Simulation summary

When FeTlO₃ in Pnma, no. 62 is calculated with UppASD on a fit to orders in HSE06, the antiferromagnetic ordering temperature T_N taken for the spin dynamics is 593 K, the frequency at the top of the magnon spectrum at 300 K is 13.2 THz and the linewidth of the highest-frequency magnons at 300 K is 1.4 THz.